- 15R-zinc(II) sulfide in R3m, #160: DFT-PBEsol relative total energy (P3m1 phase taken as zero) 0.54 meV/atom
- rock salt magnesium sulphide: DFT-r2SCAN relative total energy (P3m1 phase taken as zero) -29.17 meV/atom
- hexagonal cadmium(II) sulfide (CdS) in P63mc, #186, starting from the P63mc structure: DFT (LDA) relative total energy (P3m1 phase taken as zero) 0.06 meV/atom